Calculated properties

r2SCAN with HSE06 band edges run on GaP(110)–V₂B₃ interface (remark: this method failed its lab check) finished: φ_Bn = 1.06 eV, φ_Bp = 1.18 eV
r2SCAN with hybrid band edges run on a-Y₀.₉Ga₀.₁O₁.₅ in contact with 4H-SiC (remark: a learned potential made the glass) finished: valence band lineup (4H-SiC measured from Y₀.₉Ga₀.₁O₁.₅) = 2.67 eV
r2SCAN with HSE06 band edges run on Nb3Au2 on CdS(10-10) (remark: this method failed its lab check) finished: φ_Bn = 0.10 eV, φ_Bp = 2.06 eV
HSE06 run on Pd in place of Ni at the interface of NiSi2(110) on Si(110), 1.59×10¹⁴ per cm² (remark: another sort of site lies lower; an idealized interface; the same calculation in r2SCAN failed its lab check) finished: electron SBH = 0.48 eV, Φ_Bp = 0.67 eV